Antimony replacing selenium (SbSe) in CdHg2S2Se (C2) (substituted fraction x = 1/4) was studied in rev-vdW-DF2 (remark: doubtful), where its net spin moment of the cell equals 0.011 μB and its largest spin moment on one atom equals 0.003 μB.
Within r2SCAN+D3(BJ), In3PSi3Te8 (P1) (middle impurity pair) (remark: doubtful: the moment doesn't fit the electron count, so bands are partly filled on this k-mesh) is found to have a calculated widest gap near the Fermi level of 0.526 eV and a calculated gap between filled and empty levels of 0.000 eV.
Br2ClIn2K (I4/mmm) was studied in DFT (PBEsol), where its static dielectric constant equals 22.5.
Within DFT (r2SCAN), iridium replacing cobalt (IrCo) (next to 8 Fe and 4 Pt) in Co3Fe6Ni3Pt4 (Cmmm) (substituted fraction x = 1/6) is found to have a lattice constant a of 7.311 Å, a lattice constant b of 7.416 Å, a lattice constant c of 7.476 Å, a mean distance from the doped site to its 12 nearest neighbours of 2.683 Å and a change in volume per atom of 1.009 %.
Within SevenNet-l3i5 (machine-learned potential), a (110)-oriented surface of Ir5ScTi4 (P4/mmm) (slab thickness = 8.3 Å) is found to have a surface energy of 1.49 J/m2.
BiSb3S8 (Cm) was studied in rev-vdW-DF2, where its energy of mixing from BiS2 and SbS2 in the C2/m structure equals 2.804 meV/atom.
The (010) surface of La6C2N (C2/m) (5.5 Å film) was studied in MVS, where its density of states within about 0.2 eV of the Fermi level equals 1.100 states/eV per atom.
A (100)-oriented surface of Ba4BrSbTe2 (I4/mmm) (slab thickness = 13.8 Å) was studied in DFT (PBEsol), where its ionization potential equals 3.33 eV.
La substituting for W in W (Im-3m) (12.5% La) was studied in LAK, where its density of states within about 0.4 eV of the Fermi level equals 0.569 states/eV per atom.
Within DFT (LDA), silver replacing silicon (AgSi) in ThSi2-type Si2Y (I4_1/amd) (with 25% silver) is found to have a density of states within about 0.4 eV of the Fermi level of 0.350 states/eV per atom.
A neutral cesium monovacancy (VCs) in Cd2CsKP2 (P-3m1) (24-atom supercell, referenced to the pure elements) was studied in TM (remark: doubtful: it includes the strain energy of another functional's geometry), where its formation energy equals 2.10 eV.
A neutral titanium-on-tungsten antisite (TiW) in O4TiW (P2_1) (24-atom simulation cell) was studied in DFT (r2SCAN), where its mean outward shift of the defect site's first shell of neighbours equals -0.001 Å and its largest shift of a host atom equals 0.116 Å.